Computed values

1. tetragonal yttrium palladium zinc silicide (Y2Pd3ZnSi4) [P-4m2, no. 115], under biaxial strain of +2% in the (001) plane, other dimensions fixed: HSE06 theoretical band gap 0.0 eV
2. Ga4N3P [Cm]: LDA theoretical band gap 0.0 eV
3. anti-CdCl2-type Y2C, +1.5% (10-10) biaxial strain: WC theoretical band gap 0.0 eV [measured: unstrained Y2C (R-3m): band gap = 0 eV (metallic, no gap)]
4. monoclinic tantalum tin sulfide (TaSn2S6) [C2/m, no. 12]: HSE06+D3(BJ) theoretical band gap 0.0 eV